{"formula": "Σ33 (441)[1-10] symmetric tilt grain boundary in fcc Rh", "xc": "LAK + Landauer transport", "remark": "the same calculation in r2SCAN missed its lab check; a lower structure may exist; may depend on the cell's size", "RA [fΩ m²]": 0.386, "mean electron reflection probability [%]": 47.3, "ballistic Landauer conductance per unit area [×10¹⁵ S/m²]": 1.225}
{"formula": "a-In–Ga–Zn–O with cation ratio In:Ga:Zn = 2:2:1", "case": "Ga atom (bonded to 5 O; to 4 O without the defect; 3.45 Å from the defect) at interstitial H (charge -1; as a hydroxyl; nearest metals Ga at 2.5 Å, In at 2.7 Å, Ga at 3.2 Å, In at 3.2 Å and Ga at 3.5 Å)", "xc": "r²SCAN", "remark": "not checked against measurements; a learned potential made the glass; it may ionize in a larger cell; metals trap two of the electrons, and in HSE06 such forms are almost never as stable as charge +1; includes a lasting rearrangement of the glass; without the cell's charged background, about 0.2 eV higher per unit of positive charge; with the core hole its sign may differ", "initial-state contribution to the Ga 1s binding energy shift from the average over Ga atoms in the defect-free film [eV]": -0.31, "initial-state contribution to the Ga 1s binding energy shift, referenced to the same atom with no defect present [eV]": -0.39}
{"formula": "W(110) with adsorbed WCl₃", "xc": "rev-vdW-DF2", "remark": "this method missed its lab check; some starts fell apart, so it may be short-lived", "surface binding energy of the adsorbate, Eb (negative if bound) [eV]": -5.78, "formation energy E_f with respect to solid tungsten and gaseous HCl and H₂ [eV]": -3.81}
{"formula": "H/Si(111) at a coverage of one H on each first-layer Si", "case": "reaction Si-H* + Si2Cl6 → Si-Si(SiCl3)Cl2* + HCl (ligand exchange on a hydrogen-ended surface; SiCl3 = trichlorosilyl), simulation box cross-sectional area: 1.15 nm2", "xc": "HSE06-D3(BJ)//r²SCAN+rVV10 with a ωB97M-V cluster correction", "remark": "not checked against measurements", "activation energy Ea measured from the adsorbed state [eV]": 2.69, "ETS relative to the separated reactants [eV]": 2.23, "activation barrier for the reverse reaction, starting from the adsorbed products [eV]": 2.06, "effective barrier with desorption included (largest climb from any state to a later one along the reaction path) [eV]": 2.69}
{"formula": "gaseous GeCl2(OtBu)⁻", "case": "singlet, anion of: (tert-butoxo)dichlorogermanium", "xc": "ωB97X-D3(BJ)", "Ge–Cl interatomic distance (central atom to ligand) [angstrom]": 2.341, "Ge–O separation [angstrom]": 1.822, "Cl-Ge-Cl bond angle [degrees]": 96, "minimum Cl-Ge-O angle [degrees]": 100, "widest Cl–Ge–O angle [degrees]": 101}
{"formula": "solid B3N3H6 (SMILES B1NBNBN1)", "case": "molecules packed in space group P43212, Z(primitive) = 4", "xc": "rev-vdW-DF2", "average length of the B–N bonds [angstrom]": 1.433, "closest intermolecular B···B contact [angstrom]": 3.45, "shortest B···H contact between neighbouring molecules [angstrom]": 2.87, "shortest N···H contact between neighbouring molecules [angstrom]": 2.70}
{"formula": "wurtzite-phase Al₀.₆₇Sc₀.₃₃N(0001) layer between two palladium (111) contacts held at the same potential", "case": "film: 8 cation layers, single domain, alloy ordering: zigzag minority-cation chains, electrodes: FCC Pd strained to film, interfaces: abrupt", "xc": "r²SCAN+rVV10", "remark": "this method missed its lab check; includes any change in the interface's bonding", "n-type Schottky barrier for P away from the electrode relative to P toward it [eV]": 0.27, "electron barrier for polarization away from the electrode minus that for polarization toward it, with the difference scaled to a thick film [eV]": 0.28, "λ_eff [angstrom]": 0.012}
{"formula": "clean (110) surface of molybdenum", "case": "reaction Mo(CO)6 → Mo(CO)5* + CO* at a full inhibitor layer of isopropanol (bound by iPrOH → C3H7O* + ½ H2; 3.9 per nm²), less one molecule per cell,, 1.54 nm² of surface per supercell", "xc": "optB88-vdW//r²SCAN+rVV10", "remark": "not checked against measurements; from a constrained structure, not a true saddle; the inhibitors move aside, over an unknown barrier", "TS energy relative to separated reactants [eV]": -4.12, "change in transition-state energy due to the inhibitor (inhibited − uninhibited, most favorable site on each) [eV]": 0.19}
{"formula": "an extra Sb atom in amorphous Al2O3", "case": "charge +3, Fermi level at mid-gap, mean over cells' lowest sites", "xc": "HSE06 on r²SCAN geometries", "remark": "not checked against measurements; a learned potential made the glass", "E_sol (ref. free Sb atom) [eV]": 0.48}
{"formula": "a-In–Ga–Zn–O with cation ratio In:Ga:Zn = 1:1:4", "case": "O atom (bonded to 1 In, 1 Ga and 1 Zn; 3.09 Å from the defect) at interstitial H (charge -1; as H on metal; nearest metals Zn at 1.7 Å, In at 2.0 Å, Zn at 2.4 Å, Zn at 3.1 Å and Ga at 3.3 Å)", "xc": "HSE06 on r²SCAN geometries", "remark": "such values missed their lab check; a learned potential made the glass; usually not the lowest form at this charge", "¹⁷O quadrupole coupling constant (C_Q) [MHz]": 5.27}
{"formula": "amorphous HfO₂ with 6.7 OH per 100 Å² of surface", "case": "reaction O-H* + HfCp2Me2 → O-Hf(C5H5)2Me* + CH4 (HfCp2Me2 = bis(cyclopentadienyl)dimethylhafnium) at a full inhibitor layer of acetylacetone (enol) (bound by Hacac + OH* → C5H7O2* + H2O; 3.3 per nm²), 1.19 nm² of surface per supercell", "xc": "rev-vdW-DF2//r²SCAN+rVV10", "remark": "not checked against measurements; a spectator ligand has slipped on or left its metal; a surface atom is drawn up, over an unknown barrier; one patch of a glass that a learned potential made", "reaction energy before product desorption, relative to the separated reactants [eV]": 0.10}
{"formula": "beta-Si₃N₄", "sg": "P6₃/m", "case": "carbon replacing nitrogen adjacent to interstitial hydrogen, charge -1, spin 1/2, on the N site with 3 Si at a mean 1.74 Å, about Cs symmetry, nucleus: Si with 4 N at 1.70 to 1.73 Å, 3.12 Å from the atom with the most spin", "xc": "HSE06", "remark": "this charge is never the stable one; the isotropic part lacks core polarization", "eigenvalue of A(²⁹Si) closest to zero [MHz]": -119, "²⁹Si principal hyperfine coupling constant (intermediate in magnitude) [MHz]": -120, "largest-magnitude principal component of A(²⁹Si) [MHz]": -138}
{"formula": "abstraction reaction GeCl₂ + H → GeCl + HCl in the gas phase", "xc": "PW6B95-D3(BJ)//ωB97X-D3(BJ)", "ΔHr(T = 298 K) [kJ mol⁻¹]": -18.8}
{"formula": "interstitial Fe inside the layer in free-standing monolayer 2H-MoS2", "xc": "HSE06", "remark": "the same atoms are lower as another defect; may be a broken-symmetry spin state; such sites, shapes and spins missed their lab check", "net spin magnetic moment (q = 0) [μ_B]": 0.0}
{"formula": "gas-phase reaction SnMe3(NHEt) → SnHMe3 + HN=CHMe", "xc": "transition-state theory on r²SCAN-D4//PBE0-D3(BJ)", "remark": "not checked against measurements", "log10 k_uni (s⁻¹) in the high-pressure limit at 200 °C": -11.8, "log10 k_uni (s⁻¹) in the high-pressure limit at 300 °C": -7.5, "log10 k_uni (s⁻¹) in the high-pressure limit at 400 °C": -4.4}
{"formula": "aqueous cleavage of the Si-H bond of Si(SiH3)(PH2)(OH)-H (a cluster model of silicon with phosphorus) by OH⁻", "case": "with 3 extra explicit water molecules and 1 M etchant, via an associative route", "xc": "ωB97M-V/C-PCM//B3LYP-D4", "remark": "this method missed its lab check; the change with temperature is unreliable", "log10 of the per-bond transition state theory rate in s⁻¹ at 80 °C in 1 M etchant": 4.9}
{"formula": "gas-phase dissociative ionization e⁻ + Si(OH)2(OEt) → Si(OH)(OEt)⁺ + OH + 2 e⁻", "xc": "PBE0-D3(BJ)//ωB97X-D3(BJ)", "remark": "not checked against measurements", "thermodynamic threshold energy at 0 K [eV]": 11.92}
{"formula": "the aqueous equilibrium [Ru(NH3)2(H2O)4]²⁺ + NH3 ⇌ [Ru(NH3)3(H2O)3]²⁺ + H2O", "xc": "r²SCAN-D4/SMD//B3LYP-D4 with no outer waters", "remark": "the same calculation in ωB97M-V/SMD missed its lab check; the method's mean absolute error on like measurements is 8.8 log units", "log10 of the association constant at 25 °C": 9.3}
{"formula": "wurtzite GaN", "sg": "P63mc", "case": "Si on Ga's site next to a vacancy of Ga, charge +1, spin 3/2, about C1 symmetry, nucleus: Ga with 4 N at 1.92 to 1.98 Å, 5.16 Å from the atom with the most spin", "xc": "HSE06", "remark": "a state with opposed spins is lower; the ground state is unsure; the isotropic part lacks core polarization", "isotropic hyperfine parameter a(⁶⁹Ga) [MHz]": -37.8, "b(⁶⁹Ga) (axial hf term, A∥ = a + 2b) [MHz]": -0.38}
{"formula": "gas-phase reaction MoOF4 + Si(NH2)(OSiH3)3 → Mo(OSi(OSiH3)3)(NH2)F4", "case": "second reactant: a molecular model of an amino group on oxide; surface modeled: silicon oxynitride", "xc": "ωB97M-V//ωB97X-D3(BJ)", "remark": "not checked against measurements", "ΔHr(T = 298 K) [kJ mol⁻¹]": -13.1, "reaction Gibbs energy ΔrG at 100 °C and 1 bar [kJ mol⁻¹]": 62.8, "reaction Gibbs energy ΔrG at 200 °C and 1 bar [kJ mol⁻¹]": 83.4, "reaction Gibbs energy ΔrG at 300 °C and 1 bar [kJ mol⁻¹]": 103.8, "reaction Gibbs energy ΔrG at 400 °C and 1 bar [kJ mol⁻¹]": 124.1}
{"formula": "Cl⁻-mediated splitting of Ga(OH)₂(H₂O)-NHGa(OH)₂(H₂O) (GaN model cluster) at its Ga–N bond under aqueous conditions", "case": "3 additional explicit H₂O, etchant at 1 mol L⁻¹, path starting with binding of the new group at the metal center", "xc": "ωB97M-V/C-PCM//B3LYP-D4", "remark": "this method missed its lab check; includes the metal's uptake of water; the metal may hold too few waters; forms with a further bridge, which can be much lower, were left out", "relative Gibbs energy of the pre-reactive complex (25 °C, separated reactants as zero) [kJ mol⁻¹]": 3.0, "ΔG of the intermediate vs. separated reactants (bond intact, new ligand other than H2O on the metal, 25 °C) [kJ mol⁻¹]": -12.3, "ΔG of TS2 vs. separated reactants (Ga–N cleavage, 25 °C) [kJ mol⁻¹]": 33.7, "Gibbs free energy change from the separated reactants to the product complex at 25 °C [kJ mol⁻¹]": -28.3}
{"formula": "O_i defect in amorphous In-Ga oxide, cation ratio In:Ga = 1:2", "case": "at a site where it rests at charge 0 as a peroxide ion, with O bonded to Ga at 1.82 Å, and O bonded to Ga at 1.81 Å, Ga at 2.22 Å", "xc": "HSE06", "remark": "a learned potential made the glass; not checked against measurements, and a related check on crystals missed; one site in one model; includes a lasting rearrangement of the glass", "(0/2-) transition level above the valence band [eV]": 1.39}
{"formula": "Na₂CdPb", "sg": "F4̄3m", "case": "at the r2SCAN equilibrium geometry", "xc": "LAK", "ballistic-limit conductance per cross-sectional area, current crossing the (001) plane [×10¹⁵ S/m²]": 0.118, "ballistic-limit conductance per cross-sectional area, current crossing the (110) plane [×10¹⁵ S/m²]": 0.113, "ballistic-limit conductance per cross-sectional area, current crossing the (111) plane [×10¹⁵ S/m²]": 0.111}
{"formula": "I-loss channel forming PtI₃⁻ in DEA to gaseous PtI₄", "xc": "B2GP-PLYP-D3(BJ)//ωB97X-D3(BJ)", "remark": "not checked against measurements", "thermodynamic threshold energy at 0 K [eV]": -2.46}
{"formula": "amorphous Al₂O₃ with 7.2 OH per 100 Å² of surface", "case": "reaction O-H* + Mo(NtBu)2(NMe2)2 → O-Mo(NtBu)2(NMe2)* + HNMe2 (Mo(NtBu)2(NMe2)2 = bis(tert-butylimido)bis(dimethylamido)molybdenum) at a full inhibitor layer of butylphosphonic acid (bound by BuPO3H2 + OH* → PC4H10O3* + H2O; 5.4 per nm²), 1.11 nm² of surface per supercell", "xc": "optB88-vdW//r²SCAN+rVV10", "remark": "not checked against measurements; from a constrained structure, not a true saddle; one patch of a glass that a learned potential made; the reference layer relaxed to a lower form; the slab has a lower form", "TS energy relative to separated reactants [eV]": 17.84, "change in transition-state energy due to the inhibitor (inhibited − uninhibited, most favorable site on each) [eV]": 19.12}
{"formula": "a 4-atom Ag cluster on bare MgO(100)", "case": "unreacted with the surface", "xc": "rev-vdW-DF2", "remark": "the same calculation in r2SCAN+rVV10 missed its lab check", "energy of the heaped or upright form less the flat-lying form [eV]": -0.07}
{"formula": "Be-doped wurtzite Al₀.₇₅Sc₀.₂₅N with 18.8% cation substitution and compensating N vacancies on 6.25% of N sites", "case": "unstressed single-domain crystal, disorder represented by a single Al₂₇Sc₁₂Be₉N₄₅ quasirandom cell", "xc": "r²SCAN", "remark": "the same calculation in r2SCAN+rVV10 missed its lab check", "piezoelectric coefficient d33 [pm/V]": 26.5, "piezoelectric coefficient d31 [pm/V]": -9.5, "piezoelectric coefficient d15 [pm/V]": -1.0, "effective thin-film piezoelectric constant d33,f, clamped in plane, along c [pm/V]": 14.00}
{"formula": "CoSi", "sg": "P2₁3", "xc": "r²SCAN", "remark": "not checked against measurements", "bulk ballistic conductance per unit area along [111] at room temperature [×10¹⁵ S/m²]": 0.0674}
{"formula": "gas-phase dissociation SiCpH → SiCp + H", "xc": "PBE0-D3(BJ)//ωB97X-D3(BJ)", "remark": "not checked against measurements", "energy required to break the bond at T = 0 K [eV]": 2.95}
{"formula": "one Pb atom on free-standing graphene with a single C vacancy", "case": "where it lands, in a periodic sheet of 71 atoms", "xc": "r²SCAN+rVV10", "work function Φ from the vacuum level on the atom's side [eV]": 4.46}
{"formula": "a-In–Ga–Zn–O with cation ratio In:Ga:Zn = 5:1:6", "case": "O atom (bonded to 2 In and 2 Zn; to 2 In and 1 Zn without the defect; 3.43 Å from the defect) at interstitial H (charge -1; as a hydroxyl; nearest metals Zn at 2.1 Å, In at 2.4 Å, Zn at 2.5 Å, Zn at 2.6 Å and Zn at 2.9 Å)", "xc": "r²SCAN", "remark": "not checked against measurements; a learned potential made the glass; the structure isn't a minimum in HSE06; it may ionize in a larger cell; metals trap two of the electrons, and in HSE06 such forms are almost never as stable as charge +1; includes a lasting rearrangement of the glass; without the cell's charged background, about 0.2 eV higher per unit of positive charge; with the core hole its sign may differ", "initial-state contribution to the O 1s binding energy shift from the average over O atoms in the defect-free film [eV]": -0.28, "initial-state contribution to the O 1s binding energy shift, referenced to the same atom with no defect present [eV]": -0.20}
{"formula": "Cu", "sg": "Fm3̄m", "case": "uniaxial tension along [100] superimposed on a constant hydrostatic pressure of 8 GPa, other stress components relaxed, stress and strain relative to the hydrostatic state", "xc": "r²SCAN", "remark": "past the first instability in r2SCAN", "lowest normal-mode frequency of a small supercell at tensile strain ε = 10% (centre-of-mass translations omitted, negative for an unstable mode) [THz]": 2.30, "lowest normal-mode frequency of a small supercell at tensile strain ε = 12.5% (centre-of-mass translations omitted, negative for an unstable mode) [THz]": 1.82, "lowest normal-mode frequency of a small supercell at tensile strain ε = 20% (centre-of-mass translations omitted, negative for an unstable mode) [THz]": -1.15, "lowest normal-mode frequency of a small supercell at tensile strain ε = 32.5% (centre-of-mass translations omitted, negative for an unstable mode) [THz]": -2.76}